Simulation summary

crystal; case; functional; remark; leaving-group distance d(Si–H_lg) at the attacked Si [angstrom]; interatomic distance from the attacked Si center to the O of the reacting molecule [angstrom]; distance d(O–H) between the molecule's O and the H being transferred [angstrom]; distance of the transferred hydrogen atom from the leaving hydrogen atom [angstrom]
hydrogenated amorphous silicon carbonitride (SiCN:H) with 39% H (modelled as Si36N22C28H54); reaction Si-H + H2O → Si-OH + H2 of one molecule with one Si-H bond, at one 1.49 Å bond picked as typical, with the attacked Si bonded to 1 H and 3 C, and the leaving H to 1 Si, with the molecule beside it, before it reacts; r2SCAN+rVV10; the glass is a bond-switching model; 1.50; 3.71; 0.97; 1.83